Crystal & Space group & Case & Theory & Result \\
\hline
PbSiS4 & I-4 & - & PBEsol & lowest optical phonon frequency at Γ (imaginary shown as negative) 73.50 cm^-1 \\
trigonal RbMgSbI6 & #149 & under 8 GPa & vdW-DF-C09 & lowest optical phonon frequency at Γ (imaginary shown as negative) -51.20 cm^-1 \\
trigonal diniobium carbide & #164 & - & SevenNet-l3i5 (machine-learned potential) & lowest optical phonon frequency at Γ (imaginary shown as negative) 162.6 cm^-1 \\
monoclinic SrCaGe2Se4 & #10 & biaxially strained by -1.2% in the (001) plane & PBEsol & lowest optical phonon frequency at Γ (imaginary shown as negative) 50.88 cm^-1; mean clamped-ion dielectric constant 10.62; directionally averaged long-wavelength refractive index 3.258 \\
rhombohedral HgCd4SeTe4 & #160 & biaxially strained by +1.5% in the (0001) plane & SevenNet-l3i5 (machine-learned potential) & lowest optical phonon frequency at Γ (imaginary shown as negative) 18.44 cm^-1 \\
monoclinic SrLi2GeS2Se2 & #5 & biaxially strained by +1% in the (001) plane & r2SCAN & lowest optical phonon frequency at Γ (imaginary shown as negative) 85.98 cm^-1; mean clamped-ion dielectric constant 4.878; directionally averaged long-wavelength refractive index 2.209 \\
cubic zirconia & - & - & GAM & lowest optical phonon frequency at Γ (imaginary shown as negative) 161.5 cm^-1 \\
orthorhombic CsIn2 & #74 & - & LDA & lowest optical phonon frequency at Γ (imaginary shown as negative) 41.51 cm^-1 \\
monoclinic Cd3In2GaP3Se3 & #8 & biaxially strained by +0.8% in the (010) plane & PET-OMat-S (machine-learned potential) & lowest optical phonon frequency at Γ (imaginary shown as negative) 45.12 cm^-1 \\
trigonal SrLaAu2P2 & #164 & -3.6% axial strain in the [11-20] direction & WC & lowest optical phonon frequency at Γ (imaginary shown as negative) 62.80 cm^-1 \\
tetragonal HfV2N & #129 & using the TiV2N cell parameters & SevenNet-l3i5 (machine-learned potential) & lowest optical phonon frequency at Γ (imaginary shown as negative) 90.50 cm^-1 \\
monoclinic Li2Tl2STe3 & #5 & - & HSE06 & lowest optical phonon frequency at Γ (imaginary shown as negative) 42.40 cm^-1 \\
orthorhombic Ga2InAsSb2 & #44 & +1.5% axial strain in the [001] direction & N12 & lowest optical phonon frequency at Γ (imaginary shown as negative) 49.22 cm^-1 \\
monoclinic K2CaMg2Te4 & #12 & - & MACE-MPA-0 (machine-learned potential) & lowest optical phonon frequency at Γ (imaginary shown as negative) 45.51 cm^-1 \\
rhombohedral Sc2OSeF2 & #166 & - & r2SCAN & lowest optical phonon frequency at Γ (imaginary shown as negative) 84.12 cm^-1 \\
CoNi5 & P4/mmm & -0.8% uniaxial strain along [110] & MEAM (force field) & lowest optical phonon frequency at Γ (imaginary shown as negative) 107.2 cm^-1 \\
triclinic ZnYGaSe2STe & #1 & using the ZnInGaSe2STe cell parameters & HSE06 & lowest optical phonon frequency at Γ (imaginary shown as negative) 48.02 cm^-1 \\
tetragonal Mg4CuTl & #97 & - & r2SCAN & lowest optical phonon frequency at Γ (imaginary shown as negative) 76.30 cm^-1 \\
Al4PAsSb2 & I-4 & - & PBEsol & lowest optical phonon frequency at Γ (imaginary shown as negative) 76.11 cm^-1 \\
rhombohedral InGaAl3Sb5 & #160 & - & PBEsol & lowest optical phonon frequency at Γ (imaginary shown as negative) 29.52 cm^-1 \\
orthorhombic MoPt2 & #71 & -1.5% axial strain in the [100] direction & MEAM (force field) & lowest optical phonon frequency at Γ (imaginary shown as negative) 84.29 cm^-1 \\
monoclinic Ta4NiIr7 & #12 & biaxially strained by -1% in the (001) plane & PBEsol & lowest optical phonon frequency at Γ (imaginary shown as negative) 61.87 cm^-1 \\
Sc2ZnGeN4 & I-4 & - & MACE-MPA-0 (machine-learned potential) & lowest optical phonon frequency at Γ (imaginary shown as negative) 155.9 cm^-1 \\
rhombohedral MgCd2Zn3O6 & #146 & - & r2SCAN & lowest optical phonon frequency at Γ (imaginary shown as negative) 62.70 cm^-1 \\